{"formula": "BaNi2F8", "sg": "C2", "xc": "r2SCAN+U", "Curie temperature [K]": 42, "molecular-field ordering temperature [K]": 69, "Θ_CW [K]": 69, "spin wave (SW) bandwidth W_SW [meV]": 59, "spin-wave stiffness [meV Å²]": 61, "micromagnetic exchange constant [pJ/m]": 0.32}